DFT-r2SCAN gives an O atom (bonded to 2 In and 2 Zn; to 3 In and 1 Zn without the defect; 2.50 Å from the defect) at an O vacancy (charge 0; the missing O was bonded to 2 In and 1 Zn; nearest metals Zn at 1.7 Å, In at 1.7 Å, In at 2.1 Å, In at 3.2 Å and In at 3.4 Å) in amorphous indium-zinc oxide (1:1 In:Zn) (remark: not checked against measurements; a learned potential made the glass; with the core hole its sign may differ) an O 1s BE shift (initial state only) vs. mean O BE of the defect-free film of 0.15 eV and an O 1s binding energy shift in the initial-state approximation, relative to the same atom without the defect of 0.17 eV.

RPBE//rev-vdW-DF2 gives Ti(cyclo[CCHCHCHCH])Cl3 adsorbed on Si-terminated TiSi(210) (axes b < c < a) (remark: the same calculation in rev-vdW-DF2 missed its lab check; a bond is so stretched that an adsorbate may be little more than its pieces) a formation energy relative to Ti(s), CH4(g), HCl(g) and H2(g) of 2.15 eV.

r2SCAN-D4//ωB97X-D3(BJ) gives the reactant complex of the gas-phase abstraction NbF5 + SiCl3 → NbF4 + SiCl3F (doublet) (remark: not checked against measurements) an enthalpy change from the free reactants at 298 K of -18.1 kJ mol⁻¹.

detailed balance with unit sticking on rev-vdW-DF2 gives Co(acac)2/Co(0001) (acac: acetylacetonate) (remark: this method missed its lab check on binding energies) a lg(k_des/s⁻¹) at T = 200 °C of -6.7, a lg(k_des/s⁻¹) at T = 300 °C of -1.8 and a lg(k_des/s⁻¹) at T = 400 °C of 1.6.